Calculated properties

r²SCAN with spin–orbit coupling gives electrons in F6 Hf1 Sr1 (P21/c, no. 14) a maximum S²σ/τ at 600 K of 3.2 ×10¹⁰ W/(m K² s) and a maximum S²σ/τ at 900 K of 4.6 ×10¹⁰ W/(m K² s).
DD-RSH-CAM gives O on Sb's site in CuAu-ordered Ga2SbAs (P-4m2) (remark: further charges may be stable) a transition level (+/-) above Ev of 0.08 eV and a transition level (+/-) below Ec of 0.61 eV.
r²SCAN+rVV10 and r²SCAN gives PdSeO3 (P21/m) an electron-polaron mass m_pol of 3.4 m_0.
r²SCAN+U predicts that PbFe3(PO4)(SO4)(OH)6 (R3m) (at 300 K) has a heat-capacity-weighted anharmonic linewidth-to-frequency ratio in percent of 3.8.
r²SCAN gives Cr5Ge3C (P63/mcm) a Weiss temperature θW of -318 K.
r²SCAN gives the 197Au Mössbauer spectrum of Au2 Ba1 Pd1 (R-3m, no. 166) an electric quadrupole splitting at the gold nucleus of 3.37 mm/s, an electric field gradient Vzz at Au of 31.8 ×10²¹ V/m² and a ηQ(Au) of 0.00.
r²SCAN+rVV10 predicts that NbP(001) on top of K2HgO2(001) (remark: this method failed a lab check: work of separation) has a work of interfacial separation of 1.35 J m-2.
HSE06 with spin–orbit coupling gives Ga2 Se4 Sn1 (Cccm, no. 66) an equilibrium electron-hole pair density of the undoped crystal at 900 K of 5.4e+14 cm⁻³.
r²SCAN predicts that Cr1 Ir2 Ta1 (P4/mmm, no. 123) has an electric field gradient Vzz at Ta of -5.92 ×10²¹ V/m², a Ta quadrupolar coupling magnitude of 454 MHz, a highest ν_NQR(Ta) of 97.2 MHz and a ηQ(Cr) of 0.12.
r²SCAN gives Al1 Co1 Cu1 Hf1 (F-43m, no. 216) an AFM–PM transition temperature TN of 192 K, a mean-field ordering temperature of 237 K, a Weiss temperature θW of -218 K, a magnon bandwidth W of 173 meV, a maximum magnon velocity of 86 km s⁻¹ and a lowest magnon propagation speed of 62 km s⁻¹.
r²SCAN gives Al3 Au1 Ir1 Ni1 Zr3 (P-6, no. 174) an electric field gradient Vzz at Ir of 43.9 ×10²¹ V/m², a ηQ(Ir) of 0.00, an Ir quadrupolar coupling magnitude of 866 MHz and a highest ν_NQR(Ir) of 433 MHz.
r²SCAN shifted to the HSE06 gap gives O6 Pd1 Pt1 Sr1 (P312, no. 149) a direct absorption coefficient at 589 nm of 18 per μm.